Calculated properties

When a neutral vacant germanium site (site 6 of 7) in Ge7Si3 in #1 (calculated in a cell of 30 atoms) is calculated with PBE0 (remark: doubtful: the moment doesn't fit the electron count, so bands are partly filled on this k-mesh), the computed E_LUMO − E_HOMO is 0.000 eV, the total magnetic moment per cell is 1 μ_B and the highest spin moment of any atom is 0.096 μ_B.
We ran r2SCAN meta-GGA on boron on the silicon site (site 1 of 2) in Ge3Si2Sn in #31 (substitution level 1/8) and found that its computed E_LUMO − E_HOMO is 0.000 eV.
We ran DFT-LDA on lead on the gallium site in GaIn3P4 in #215 (substitution level 1/4) and found that its computed E_LUMO − E_HOMO is 0.000 eV.
When a neutral vacant manganese site in ilmenite-type MnNiO3 in #148 (calculated in a cell of 40 atoms) is calculated with GGA-PBE, the computed E_LUMO − E_HOMO is 0.000 eV.